{"compound": "C14H10F3NO", "space_group": "P-1", "method": "r²SCAN+rVV10", "electron effective mass at 3° from the a axis [m₀]": 2.4, "electron effective mass along a direction 10° from the reciprocal axis c* [m₀]": 13}
{"compound": "Ba1 Cu1 Lu1 Se3", "space_group": "Cmcm", "method": "r²SCAN+rVV10", "a-axis electron effective mass [m₀]": 0.31, "electron effective mass along b [m₀]": 0.80, "electron effective mass along c [m₀]": 0.88}
{"compound": "Na1 Nb2 O8 W1", "space_group": "P-1", "method": "r²SCAN+U", "electron effective mass along an axis tilted 15 degrees from [110] [m₀]": 0.59, "effective electron mass at 13° to the c direction [m₀]": 1.1, "electron effective mass along an axis tilted 11 degrees from [1−10] [m₀]": 3.8}
{"compound": "C26H22N4O2", "space_group": "P-1", "method": "r²SCAN+rVV10", "electron effective mass along an axis tilted 12 degrees from [111] [m₀]": 5.5, "electron effective mass along an axis tilted 12 degrees from [1−10] [m₀]": 13, "electron effective mass along an axis tilted 7 degrees from [11−1] [m₀]": 17}